Calculated properties

At the r2SCAN level, Pb$_6$ZnMgS$_6$Se$_2$ in Imm2, no. 44 (remark: doubtful: the cell and its end members may not have kept one structure) shows an energy of mixing from MgPb3S3Se and ZnPb3S3Se in the Amm2 structure of 0.385 meV/atom.